compound & symmetry & case & functional & remark & result \\
\hline
Ga2O3 in the amorphous phase & - & Ga atom (neighbours O at 1.83, 1.85, 1.92 and 1.97 Å; nearest metal Ga at 2.85 Å; 4.82 Å from the defect) at an O vacancy holding one H (charge 0; as H on metal; the missing O was bonded to 3 Ga; nearest metals Ga at 1.9 Å, Ga at 2.0 Å, Ga at 2.4 Å, Ga at 3.4 Å and Ga at 3.6 Å) & LAK on r2SCAN geometries & not checked against measurements; a learned potential made the glass; it may ionize in a larger cell; the isotropic part lacks core polarization; this form is never the stable one in HSE06 & isotropic ⁶⁹Ga hyperfine coupling 377 MHz; principal ⁶⁹Ga hyperfine value (smallest in size) 372 MHz; principal ⁶⁹Ga hyperfine value (middle in size) 373 MHz; principal ⁶⁹Ga hyperfine value (largest in size) 386 MHz \\
51° (7 -1 2)/(5 -3 -2) asymmetric grain boundary in FeB-type TiSi & - & - & PBEsol & not checked against measurements; a lower structure may exist & grain boundary energy 1.55 J/m² \\
a-Si3N4 with 4.3 NH2/nm² and 4.3 NH/nm² & - & RuO4 adsorbed on a full inhibitor layer of methanesulfonic acid (bound by MeSO3H + NH2* → CH3SO3* + NH3; 3.4 per nm²), less one molecule per cell,, surface cell area 1.16 nm² & transition-state theory on rev-vdW-DF2//r2SCAN+rVV10 & not checked against measurements; one patch of a glass that a learned potential made; the slab has a lower form; with estimated vibrations & Arrhenius activation energy of molecular desorption (250 °C) 0.46 eV; log10 of the rate constant of molecular desorption in s⁻¹ (150 °C) 9.9; log10 of the rate constant of molecular desorption in s⁻¹ (250 °C) 10.9; log10 of the rate constant of molecular desorption in s⁻¹ (350 °C) 11.6 \\
RuCp2 adsorbed on Ru(0001) precovered with 1.3 (Cp) per nm² & - & supercell area of 1.59 nm² & rev-vdW-DF2 & this method missed its lab check on clean surfaces & adsorption energy (negative if bound) -0.71 eV \\
the reaction Ir(CH2CHCH2)2* → Ir(CH2CHCH2)(CH2CHCH)* + H* on Al/Ir-terminated IrAl(110) & - & - & rev-vdW-DF2 & this method puts whole depositions too far uphill; a bond is so stretched that an adsorbate may be little more than its pieces & reaction energy (each species adsorbed separately) -0.97 eV \\
bare (110) face of molybdenum & - & reaction SiMe3Cl → C3H8ClSi* + H* (by C-H scission; SiMe3Cl = chlorotrimethylsilane), at a gas pressure of 10 Pa, in a 1.12 nm² simulation cell & transition-state theory on optB88-vdW//r2SCAN+rVV10 & r2SCAN+rVV10 missed its lab check on sticking probabilities; assumes that the H is carried off; with estimated vibrations & log10 of the net rate per site in s⁻¹, ignoring competing reactions (150 °C) 2.5; log10 of the net rate per site in s⁻¹, ignoring competing reactions (250 °C) 2.1; log10 of the net rate per site in s⁻¹, ignoring competing reactions (350 °C) 1.9; log10 of the net rate per site in s⁻¹, ignoring competing reactions (450 °C) 1.7 \\
c-boron phosphide & - & zirconium at the boron position (Zr_B), charge state +1, off-center Zr, free-carrier scattering neglected, defect concentration 1×10²⁰ cm⁻³ & PBEsol (partly with r2SCAN force constants) + T-matrix and Boltzmann transport & the same calculation in r2SCAN missed its lab check on dopants that give free carriers; from a small supercell, whose images affect the defect strongly & mean phonon-defect scattering rate from the mass change alone (1.5 THz) 0.30 ns⁻¹; mean phonon-defect scattering rate from the mass change alone (2 THz) 1.1 ns⁻¹; mean phonon-defect scattering rate from the mass change alone (3 THz) 9.7 ns⁻¹; mean phonon-defect scattering rate from the mass change alone (4 THz) 90 ns⁻¹; mean phonon-defect scattering rate from the mass change alone (6 THz) 140 ns⁻¹; mean phonon-defect scattering rate from the mass change alone (8 THz) 73 ns⁻¹ \\
Ga2RuLi & #225 & - & TASK & not checked against measurements & ballistic conductance per area (across the (001) plane) 0.856 ×10¹⁵ S/m²; ballistic conductance per area (across the (110) plane) 0.853 ×10¹⁵ S/m²; ballistic conductance per area (across the (111) plane) 0.846 ×10¹⁵ S/m²; ballistic conductance per area (mean over all planes) 0.855 ×10¹⁵ S/m² \\
a-InGaZnO4 at a low density of 4.75 g/cm³ & - & Zn atom (bonded to 4 O; 3.56 Å from the defect) at interstitial H (charge -1; as H on metal; nearest metals Ga at 1.7 Å, In at 2.0 Å, In at 2.4 Å, In at 3.2 Å and Ga at 3.4 Å) & r²SCAN & not checked against measurements; a learned potential made the glass; usually not the lowest form at this charge; without the cell's charged background, about 0.2 eV higher per unit of positive charge; with the core hole its sign may differ & initial-state Zn 1s binding-energy shift (relative to its element's mean in the defect-free film) -0.24 eV; initial-state Zn 1s binding-energy shift (relative to the same atom without the defect) -0.04 eV \\
amorphous MoO3 with 4.1 OH/nm² (model of the native oxide on Mo) & - & MoCl5 adsorbed on a full inhibitor layer of aniline (bound by aniline + OH* → C6H6N* + H2O; 2.7 per nm²), less one molecule per cell,, surface cell area 1.46 nm² & transition-state theory on HSE06-D3(BJ)//r2SCAN+rVV10 & not checked against measurements; one patch of a glass that a learned potential made; with estimated vibrations & Arrhenius activation energy of molecular desorption (400 °C) 1.74 eV; log10 of the rate constant of molecular desorption in s⁻¹ (250 °C) 0.6; log10 of the rate constant of molecular desorption in s⁻¹ (400 °C) 4.4; log10 of the rate constant of molecular desorption in s⁻¹ (550 °C) 6.7 \\
m-Hf0.5Zr0.5O2 (-101) slab in vacuum (P21/c, 8 cation layers) & - & alternating Hf/Zr layers, coverage of 4 H2O per 35 Å² surface cell on each side & r2SCAN+rVV10 & not checked against measurements & change from the bulk in the spacing between cation layers 1 and 2 (counted from the surface, mean of both faces) 2.4 %; change from the bulk in the spacing between cation layers 2 and 3 (counted from the surface, mean of both faces) 1.1 %; change from the bulk in the spacing between cation layers 3 and 4 (counted from the surface, mean of both faces) 0.2 %; change from the bulk in the spacing between cation layers 4 and 5 (counted from the surface, mean of both faces) 0.7 % \\
thermally activated ALD of NiSi on Ni/Si-terminated NiSi(111) with Ni[MeC(NMe)2]2 in the first half-cycle and SiH2Cl2 in the second & - & doses: 10 Pa for 2 s then 100 Pa for 10 s, with 5 s purges, Me-amd: N,N'-dimethylacetamidinate & a mean-field microkinetic model on optB88-vdW//rev-vdW-DF2 (worse than guessing on published processes) & this model missed its lab check; growth from the precursor alone may be false; the precursor already loosens a ligand as it lands; the model has no sink for the precursor's carbon, so any that stays limits growth; no growth of NiSi, with solid C favoured; that may be false, as this functional puts deposition too far uphill & net Ni growth per cycle (100 °C) 0.00 atoms/nm²; net Si growth per cycle (100 °C) 0.00 atoms/nm² \\
P at the Σ9 (114)[1-10] symmetric tilt grain boundary in fcc Ir & - & one solute atom per 1.25 nm² & RPBE & only its sign in r2SCAN was checked against measurements; the parted cell's thin grains changed as it relaxed & Rice-Wang change in the work of separation per solute atom (negative if embrittling) (solute left where the cleavage finds it) -0.87 eV \\
4H-SiC(0001), with one OH on each top Si atom & - & reaction O-H* + SiMe3(NMe2) → O-SiMe3* + HNMe2 (SiMe3(NMe2) = (dimethylamino)trimethylsilane), 0.98 nm² cell & HSE06-D3(BJ)//r2SCAN+rVV10 & r2SCAN+rVV10 missed its lab check on barriers; a higher saddle may lie on the way; on the hexagonally stacked one of this polytype's two terraces & activation barrier (from the adsorbed state) 1.64 eV; transition-state energy (relative to the separated reactants) 1.01 eV \\
gaseous SbH2(NH2) & - & name: amidodihydridoantimony & ωB97M-V//ωB97X-D3(BJ) & not checked against measurements & vertical ionization energy 9.57 eV; adiabatic ionization energy 8.56 eV \\
ion-pair production of H⁻ and the loosely bound complex [CF3CO2]⁺ from CF3COOH by electron impact in the gas phase & - & parent molecule: trifluoroacetic acid & ωB97M-V//ωB97X-D3(BJ) & not checked against measurements & thermochemical threshold energy at 0 K 11.51 eV \\
HfO2(-111) (monoclinic, hydroxylated, 2.3 terminal OH nm⁻² + 2.3 bridging OH nm⁻²) & - & O atom (bonded to C and Hf; accepting an H bond from O) of intact adsorbed Hf(OMe)4, adsorbate coverage of 0.76 per nm² & HSE06 ΔSCF on r2SCAN+rVV10 geometries & its lab check passed, but had no case like this; a bond of the surface opens & core-level O 1s binding energy (from the vacuum level of the adsorbate-free surface, calibrated to one measured line) 535.98 eV; core-level O 1s binding-energy shift (relative to the substrate's own line) 0.78 eV \\
lone lithium adatom on suspended monolayer 1H-WS2 with one oxygen dopant replacing an S atom of the upper face & - & - & RPBE on r2SCAN+rVV10 geometries & the same calculation in r2SCAN+rVV10 missed its lab check & binding energy (at its deepest site, against the free atom, positive if bound) 1.29 eV; energy relative to the free atom (at the transition state for passing through) 4.07 eV; energy relative to an adatom on the pristine sheet (at its deepest site) -0.34 eV; energy relative to an adatom on the pristine sheet (at the transition state for passing through) 5.02 eV \\
α-AlF3(01-12) plus one AlF3 unit & - & reaction Al* + 3 F* + 3 CH3SH(g) → Al(SCH3)3(g) + 3 HF(g) at the added Al atom (originally bonded to 5 F), 1.92 nm² supercell & r2SCAN+rVV10 & this method missed its lab check on which materials etch & overall reaction energy per atom removed 5.78 eV \\
CoSi2 & Fm-3m & free-standing 0.61 nm thick (111) film, 6 atomic layers, both faces Si-terminated and cut 0.77 Å above the next Co layer, with 8.2 Cl atoms/nm² adsorbed in an ordered layer on the top face, 300 K, current along [1-21] & PBEsol on rescaled r2SCAN geometries & not checked against measurements & ballistic conductance per width 4.22 G₀/nm; ballistic conductance per cross-sectional area 0.533 ×10¹⁵ S/m²; ratio to the bulk's ballistic conductance per area 0.650; ratio to the bulk's conductivity (at the same constant relaxation time) 0.657; ratio to the clean film's ballistic conductance (along the same crystal direction) 0.517 \\
polar orthorhombic (Pca21) Hf0.5Zr0.5O2 with Mg on 6.25% of the cation sites and compensating vacancies on 3.12% of the O sites & - & (111) film at 0% biaxial strain, one quasi-random Hf15Zr15Mg2O62 cell & r2SCAN+rVV10 & - & density 7.893 g/cm³; effective polar phonon frequency 300 cm-1 \\
wurtzite AlN with 16.7% Lu on the cation sublattice & - & (0001) monodomain film, in-plane biaxial strain -2%, a single quasi-random Al40Lu8N48 configuration & PBEsol & not checked against measurements & elastic constant C11 336 GPa; elastic constant C12 156 GPa; elastic constant C13 125 GPa; elastic constant C33 314 GPa; elastic constant C44 83 GPa \\
amorphous In-Ga-Zn-O (In:Ga:Zn = 10:1:1) & - & O atom (bonded to 4 In; 3.34 Å from the defect) at an O vacancy holding two H (charge 0; as two H on metals; the missing O was bonded to 4 In; nearest metals In at 2.1 Å, In at 2.2 Å, In at 2.3 Å, In at 2.3 Å and In at 3.4 Å) & r²SCAN & such values missed their lab check; a learned potential made the glass & quadrupole coupling C_Q of ¹⁷O -2.48 MHz; field-gradient asymmetry η 0.68 \\
Ta-for-Hf substitution in a freestanding 1T-phase HfSe2 monolayer & - & - & rev-vdW-DF2 & not checked against measurements & formation energy when neutral (from bcc Ta and hcp Hf) 2.11 eV \\
OH-covered amorphous SiO2 (4.1 nm⁻²) & - & etch step (*O)3Si(OH) + HF(g) + NH3(g) → (*O)3SiF + H2O(g) + NH3(g) (HF replacing OH, with NH3 as the proton's relay), one Si at the site coordinated before the step to O at 1.60, 1.63, 1.64 and 1.64 Å, 1.45 nm² simulation cell & ωB97M-V//r2SCAN+rVV10 with a CCSD(T) cluster correction & r2SCAN+rVV10 missed its lab check on barriers; a higher saddle may lie on the way; one patch of a glass that a learned potential made; one site of one small amorphous model; the surface is metastable, as it has a lower form & activation barrier (from the adsorbed state) 0.90 eV; transition-state energy (relative to the separated reactants) -0.65 eV; reverse barrier (from an intermediate) 0.38 eV; overall barrier (largest rise from any state to a later one, desorption included) 1.30 eV \\
AlN (wurtzite), Sc content 50% of all cation sites, adjacent basal planes filled in turn by Sc & - & Al24Sc24N48 cell relaxed to zero stress, spatially uniform P reversal passing through the layered hexagonal configuration & r2SCAN+rVV10 & - & volume per cation site (at the transition state) 23.91 Å³; c/a ratio (at the transition state) 1.366; calculated band gap (at the transition state) 3.17 eV \\
gas-phase reaction SiCl3OC(CH3)(CHC(CH3)(O)) → CH3CCC(CH3)O + SiCl3OH & - & - & r2SCAN-D4//PBE0-D3(BJ) & the same calculation in ωB97M-V missed its lab check on main-group barriers & activation enthalpy at 298 K (one step) 301.9 kJ/mol \\
cobalt monosilicide & #198 & randomly placed interstitial N atoms, 6.2 for every 100 atomic sites of the perfect crystal & PBEsol & - & typical distance from N to the nearest N 3.19 Å; typical distance from N to the nearest Co 1.83 Å; typical distance from N to the nearest Si 1.72 Å; typical distance from Co to the nearest Co 2.65 Å; typical distance from Co to the nearest Si 2.28 Å; typical distance from Si to the nearest Si 2.64 Å \\
otherwise hydrogen-terminated Si(001) 2x1 surface & - & reaction BH3(g) → BH2* + H* (dissociative adsorption; BH2 goes to the Ge atom and H to the Si atom) at the two atoms of one dimer (bare Si and bare Ge), 2.36 nm² supercell & ωB97M-V//r2SCAN+rVV10 with a CCSD(T) cluster correction & not checked against measurements & adsorption energy before reaction (negative if bound) -1.86 eV \\
a-Ga-Zn-O (cation ratio Ga:Zn = 2:1) & - & Ga atom (with a share of the trapped electrons; neighbours O at 1.88, 1.92 and 1.93 Å; nearest metal Zn at 2.35 Å; 3.33 Å from the defect) at interstitial H (charge -1; as a hydroxyl; nearest metals Ga at 2.4 Å, Zn at 2.4 Å, Ga at 2.7 Å, Ga at 2.9 Å and Ga at 2.9 Å) & r²SCAN & such values missed their lab check; a learned potential made the glass; metals trap two of the electrons, and in HSE06 such forms are almost never as stable as charge +1; includes a lasting rearrangement of the glass & quadrupole coupling C_Q of ⁷¹Ga -28.2 MHz; field-gradient asymmetry η 0.20 \\
amorphous In-Ga-Zn oxide (In:Ga:Zn = 1:1:2) & - & In atom (with a share of the trapped electrons; neighbours O at 2.09, 2.12 and 2.28 Å; nearest metal Zn at 2.53 Å; 2.9 Å from the defect) at interstitial H (charge -1; as a hydroxyl; nearest metals Zn at 2.6 Å, Zn at 2.6 Å, Ga at 2.6 Å, Ga at 2.6 Å and In at 2.9 Å) & r²SCAN & not checked against measurements; a learned potential made the glass; metals trap two of the electrons, and in HSE06 such forms are almost never as stable as charge +1; includes a lasting rearrangement of the glass; without the cell's charged background, about 0.2 eV higher per unit of positive charge; with the core hole its sign may differ & initial-state In 1s binding-energy shift (relative to its element's mean in the defect-free film) 0.26 eV; initial-state In 1s binding-energy shift (relative to the same atom without the defect) -0.20 eV \\
thermal ALD of TiAl on Al-terminated γ-TiAl(110) from Ti(N(CH3)2)2Cl2, then AlH3(N(CH3)3) & - & doses: 10 Pa for 2 s then 100 Pa for 10 s, with 5 s purges & a mean-field microkinetic model on r2SCAN+rVV10//rev-vdW-DF2 (worse than guessing on published processes) & this model missed its lab check; growth from the precursor alone may be false; the model has no sink for the precursor's carbon, so any that stays limits growth; some by-products' volatility is assumed; saturation is unsure, as dense layers rebuild the surface; the slab's lower magnetic state isn't used; no growth of TiAl, with solid AlN favoured; that may be false, as this functional puts deposition too far uphill; the co-reactant alone keeps depositing its own metal & net Al growth per cycle (200 °C) 0.75 atoms/nm²; net Ti growth per cycle (200 °C) 0.071 atoms/nm² \\